radium magnesium silicide (RaMgSi) [P4/nmm, #129]
functional: r²SCAN
formation energy from the elements: -0.37 eV atom⁻¹

NaVOF4 [P21/c, #14]
functional: r²SCAN
mean Bader charge on sodium atoms: 0.92 e
mean Bader charge on vanadium atoms: 2.46 e
mean Bader charge on oxygen atoms: -0.70 e
mean Bader charge on fluorine atoms: -0.67 e

C14H8Br2S2 [C2/c, #15]
functional: r2SCAN+rVV10 shifted to the HSE06 gap
refractive index n (λ → ∞): 1.96
ε_inf: 3.83
n(589 nm): 2.02
long-wavelength Δn: 0.372
Δn(589 nm): 0.427
Abbe value: 19

lanthanum copper phosphide (LaCuP2) [Fmm2, #42]
functional: r²SCAN
imaginary part of the interband dielectric function at 0.5 eV: 9.0
imaginary part of the interband dielectric function at 0.75 eV: 7.6
imaginary part of the interband dielectric function at 1 eV: 6.9
imaginary part of the interband dielectric function at 1.25 eV: 11
imaginary part of the interband dielectric function at 1.5 eV: 11
imaginary part of the interband dielectric function at 2 eV: 11